Simulation summary

According to r²SCAN with HSE06 band edges, O-site N (N_{O}) in BaS2O7 (barium disulfate) (space group P-1) (2i site at (0.17, 0.52, 0.83), under the growth conditions most favorable for the defect) has a formation energy for EF in the middle of the band gap of 2.22 eV.